Computed values

DFT-r2SCAN run on hexagonal Re2C [#194] finished: density of states N(E) averaged over approximately E_F ± 0.4 eV = 0.247 states/eV per atom
r²SCAN+rVV10 run on orthorhombic CoAgGe2 [#26] finished: density of states N(E) averaged over approximately E_F ± 0.4 eV = 0.419 states/eV per atom
DFT-PBEsol run on trigonal Hf2ZrCN2 [#156], neutral vacancy on the nitrogen sublattice (next to 6 Hf), 24-site supercell finished: density of states N(E) averaged over approximately E_F ± 0.4 eV = 0.280 states/eV per atom
DFT-PBEsol run on cubic Hf4C3N [#221], neutral vacancy on the nitrogen sublattice, 32-site supercell finished: density of states N(E) averaged over approximately E_F ± 0.4 eV = 0.212 states/eV per atom
DFT-PBE run on tetragonal WSi2, nickel on the silicon site, substituted fraction x = 1/18 finished: density of states N(E) averaged over approximately E_F ± 0.4 eV = 0.329 states/eV per atom
DFT-PBE run on rhombohedral Fe2Ni3 [#166] finished: density of states N(E) averaged over approximately E_F ± 0.4 eV = 1.225 states/eV per atom, spin polarisation of the electronic states near the Fermi level = -49.32 %, maximum atom-resolved spin moment = 2.551 Bohr magnetons
PBEsol+D3(BJ) run on cubic AuInGa [#216] (remark: doubtful) finished: density of states N(E) averaged over approximately E_F ± 0.4 eV = 0.302 states/eV per atom
DFT (LDA) run on trigonal TaSnSe4 [#164], arsenic on the selenium site (next to 3 Sn), substituted fraction x = 1/16 finished: density of states N(E) averaged over approximately E_F ± 0.4 eV = 0.396 states/eV per atom
DFT-PBE run on Pt4GeSi [Cmmm] finished: density of states N(E) averaged over approximately E_F ± 0.4 eV = 0.277 states/eV per atom
DFT-PBEsol run on trigonal GeSi4C4Sn [#156], nitrogen on the carbon site (site 1 of 4), substituted fraction x = 1/12 finished: density of states N(E) averaged over approximately E_F ± 0.4 eV = 0.183 states/eV per atom
DFT-PBE run on monoclinic Al5Cu4Ni [#12] finished: density of states N(E) averaged over approximately E_F ± 0.4 eV = 0.254 states/eV per atom, excess enthalpy over a mechanical mixture of C2/m AlCu and C2/m AlNi = -9.420 meV per atom
DFT-PBE run on monoclinic ordered TiSi0.5Ge0.5 [#10], gallium on the germanium site, biaxially strained by +1.5% in the ordered crystal's own (001) plane, 1 out of 6 finished: density of states N(E) averaged over approximately E_F ± 0.4 eV = 0.614 states/eV per atom